Compound & Symmetry & Method & Result \\
\hline
Y4RuCu2In & R-3m & r²SCAN & ρλ along the worst axis 26.7 ×10⁻¹⁶ Ω m² \\
AcBaF$_8$Rb$_2$ & #119 & r²SCAN & ρλ along the worst axis 487 ×10⁻¹⁶ Ω m²; current spin polarization -100 % \\
AlFe$_2$Hf$_2$Ir$_2$Zn & #115 & r²SCAN & ρλ along the worst axis 153 ×10⁻¹⁶ Ω m² \\
As$_2$BaPd$_3$ & #12 & r²SCAN & ρλ along the worst axis 33.4 ×10⁻¹⁶ Ω m² \\
Ba2AgAu3As4 & P-4m2 & r²SCAN & ρλ along the worst axis 56.4 ×10⁻¹⁶ Ω m² \\
SrRh3Ge2 & P6/mmm & r²SCAN & ρλ along the worst axis 35.3 ×10⁻¹⁶ Ω m² \\
Ca$_3$Ir & #63 & r2SCAN+rVV10 & ρλ along the worst axis 26.1 ×10⁻¹⁶ Ω m² \\
AlSc$_8$ & #139 & r²SCAN & ρλ along the worst axis 33.1 ×10⁻¹⁶ Ω m² \\
As$_2$Ga$_2$Ti$_5$ & #64 & r²SCAN & ρλ along the worst axis 37.1 ×10⁻¹⁶ Ω m² \\
GeNiPt$_2$ & #69 & r²SCAN & ρλ along the worst axis 53.6 ×10⁻¹⁶ Ω m² \\
Mn$_2$Ru & #194 & r²SCAN & ρλ along the worst axis 31.5 ×10⁻¹⁶ Ω m² \\
Mg$_5$Y$_2$ & #72 & r²SCAN & ρλ along the worst axis 20.4 ×10⁻¹⁶ Ω m² \\
Cu$_2$ScY & #123 & r²SCAN & ρλ along the worst axis 11.6 ×10⁻¹⁶ Ω m² \\
NPt$_2$Y$_6$ & #14 & r²SCAN & ρλ along the worst axis 35.3 ×10⁻¹⁶ Ω m² \\
Ca$_2$Ga$_5$Ni$_3$ & #72 & r²SCAN & ρλ along the worst axis 23.2 ×10⁻¹⁶ Ω m²; current spin polarization 9 % \\
Co$_3$Zn$_5$ & #69 & r²SCAN & ρλ along the worst axis 28.7 ×10⁻¹⁶ Ω m² \\